tetragonal BaPd2Sb2 (P4/nmm) (r2SCAN structure) was studied in LAK + Boltzmann transport with a constant mean free path (remark: the same calculation in r2SCAN missed its lab check; so anisotropic that a polycrystal's value can lie far from the mean), where its ordinary weak-field Hall coefficient at 295 K (negative if electron-like) (field along a) equals 2.54 ×10⁻¹⁰ m³/C, its ordinary weak-field Hall coefficient at 295 K (negative if electron-like) (field along c) equals -2.00 ×10⁻¹⁰ m³/C and its ordinary weak-field Hall coefficient at 295 K (negative if electron-like) (averaged over directions) equals 1.03 ×10⁻¹⁰ m³/C.
Zr2NiP2 (P63/mmc) (r2SCAN structure) was studied in LAK + Boltzmann transport with a constant mean free path (remark: the same calculation in r2SCAN missed its lab check), where its ordinary weak-field Hall coefficient at 295 K (negative if electron-like) (field along a) equals -12.1 ×10⁻¹⁰ m³/C, its ordinary weak-field Hall coefficient at 295 K (negative if electron-like) (field along c) equals -18.3 ×10⁻¹⁰ m³/C and its ordinary weak-field Hall coefficient at 295 K (negative if electron-like) (averaged over directions) equals -14.2 ×10⁻¹⁰ m³/C.
orthorhombic BaCuSn2 (Cmcm) (r2SCAN structure, axes c < a < b) was studied in LAK + Boltzmann transport with a constant mean free path (remark: the same calculation in r2SCAN missed its lab check; so anisotropic that a polycrystal's value can lie far from the mean), where its ordinary weak-field Hall coefficient at 295 K (negative if electron-like) (field along a) equals 3.34 ×10⁻¹⁰ m³/C, its ordinary weak-field Hall coefficient at 295 K (negative if electron-like) (field along b) equals 0.468 ×10⁻¹⁰ m³/C, its ordinary weak-field Hall coefficient at 295 K (negative if electron-like) (field along c) equals -2.59 ×10⁻¹⁰ m³/C and its ordinary weak-field Hall coefficient at 295 K (negative if electron-like) (averaged over directions) equals 0.406 ×10⁻¹⁰ m³/C.
hexagonal Co6Ge6Li (P6/mmm) (r2SCAN structure) was studied in HSE06 + Boltzmann transport with a constant relaxation time (remark: the same calculation in r2SCAN missed its lab check on Hall coefficients for a constant mean free path; the mean Hall coefficient's sign depends on the scattering that is assumed; so anisotropic that a polycrystal's value can lie far from the mean), where its ordinary weak-field Hall coefficient at 295 K (negative if electron-like) (field along a) equals -0.462 ×10⁻¹⁰ m³/C, its ordinary weak-field Hall coefficient at 295 K (negative if electron-like) (field along c) equals -11.5 ×10⁻¹⁰ m³/C and its ordinary weak-field Hall coefficient at 295 K (negative if electron-like) (averaged over directions) equals -4.15 ×10⁻¹⁰ m³/C.